PBEsol on r2SCAN geometries run on hafnium carbide (HfC) (space group Fm-3m, #225), Sb at an interstitial site (Sb_i) (remark: not checked against measurements; it pushes an atom of C off its site) finished: solution energy of Sb relative to bulk Sb = 9.68 eV
DFT-r2SCAN run on CuAu-I ordered In0.5Ga0.5As, Si–Zn complex (Si_Ga–Zn_Ga), In and Ga in alternate (001) planes (the real alloy is mostly random), charge 0, Cs symmetry, local vibrational mode: the highest of 3 finished: isotopic shift Δν in the harmonic approximation (³⁰Si relative to ²⁸Si at the Si atom of the defect) = -10.3 cm-1
DD-r2SCAN run on beta-silicon nitride, Ti–H complex (Ti_Si–H_i), N↑ − N↓ equivalent to 0 μB at q = +1 and 1 μB at q = 0, higher-lying local minimum at q = 0 finished: (+/0) thermodynamic transition level above the valence band edge = 3.16 eV, (+/0) thermodynamic transition level below the conduction band edge = 3.79 eV
DFT-r2SCAN run on boron arsenide (BAs) (space group F-43m, #216), Be interstitial at the B-core 90° Shockley partial dislocation, Burgers vector 1/6⟨112⟩, line along ⟨110⟩, glide plane (111), core structure: glide set, with the double-period reconstruction, one defect per 13.5 Å of line (remark: this method missed its lab check in Si; the clean dislocation would itself be charged; includes the potential of a charged line, which depends on the cell) finished: dislocation binding energy of the defect with charge +2, positive if attractive = 1.71 eV